Within HSE, Pd4Rh (space group R-3m) is found to have a density of states within about 0.4 eV of the Fermi level of 1.160 states/eV per atom. Within DFT-LDA, a neutral tin vacancy defect (next to 5 S and 1 Se) in a sheet of PtS5SeSn2 (27 atoms per supercell, pure elements as reference) (remark: doubtful: it includes the strain energy of another functional's geometry) is found to have a formation energy of 3.90 eV. Cu3Ga3Pd(0001) (space group P63/m) (slab thickness = 10.4 Å) was studied in GGA-PBEsol, where its work function equals 4.72 eV. Within r²SCAN, Ca3Zn(100) (space group Pnma) (slab thickness = 11.8 Å) is found to have a density of states within about 0.2 eV of the Fermi level of 1.033 states/eV per atom.